Simulation summary

## ordered In₃AsSe₁.₅S₀.₅ in C2, No. 5
DFT-r2SCAN results
bulk modulus: 64 GPa

## ZrTiSi in I4/mmm
DFT-PBEsol results
bulk modulus: 141 GPa

## BeGaAlSe₄ in I4̄, No. 82
B3LYP+SOC results
bulk modulus: 47 GPa

## half-Heusler HfPtGe
DFT-PBEsol results
bulk modulus: 166 GPa

## Ba₂PdGe in Amm2, No. 38
PET-MAD-S 1.6 (machine-learned potential) results
bulk modulus: 37 GPa

## Y3Ru2In in P4/mmm
DFT-PBEsol results
bulk modulus: 96 GPa

## ZrSn₂O₆ in P3̄1m, No. 162
vdW-DF3-opt1 results
bulk modulus: 191 GPa

## ordered Sn₀.₅Ge₀.₅S₀.₂₅Te₀.₂₅Se₀.₅ in Pm, No. 6
DFT (LDA) results
bulk modulus: 36 GPa

## ordered Al₀.₅Ga₀.₅Te₀.₂₅Se₀.₅S₀.₂₅ in Pm, No. 6
DFT (LDA) results
bulk modulus: 29 GPa

## Ca₂Sn₃Al in Cm, No. 8
MACE-MPA-0 (machine-learned potential) results
bulk modulus: 42 GPa

## Sc₂RuNi in Fm3̄m, No. 225
SOGGA11 results
bulk modulus: 119 GPa

## BaAs2Sb in C2/m
DFT-PBEsol results
bulk modulus: 35 GPa

## SrMgAuGa in R3m, No. 160
MACE-MPA-0 (machine-learned potential) results
bulk modulus: 26 GPa

## LuYPd4Al2 in P-6m2
PET-OMat-S (machine-learned potential) results
bulk modulus: 105 GPa

## ordered Ba₀.₅Sr₀.₅CuZn in P3̄m1, No. 164
PET-OMAD-S (machine-learned potential) results
bulk modulus: 42 GPa

## RbLiMgS₂ in I4̄m2, No. 119
DFT-PBEsol results
bulk modulus: 28 GPa

## Cu₂Ag₃ in C2/m, No. 12
MACE-MPA-0 (machine-learned potential) results
bulk modulus: 96 GPa

## Hf₃RuZn₂ in P4/mmm, No. 123
PET-OMAD-S (machine-learned potential) results
bulk modulus: 134 GPa

## TlPO4 in Cmcm
DFT-r2SCAN results
bulk modulus: 76 GPa

## Fe₃PbSi₂ in P6̄m2, No. 187
DFT-PBEsol results
bulk modulus: 153 GPa

## MgTiZnGa in Pmmm, No. 47
DFT-HSE06 results
bulk modulus: 91 GPa

## KCu₃SSe in P3m1, No. 156
DFT-HSE06 results
bulk modulus: 15 GPa

## ZrIr₂Pd in P4/mmm, No. 123
HSE12s results
bulk modulus: 265 GPa

## Zr₄GaGeC₂ in P6̄m2, No. 187
PET-OMAD-S (machine-learned potential) results
bulk modulus: 130 GPa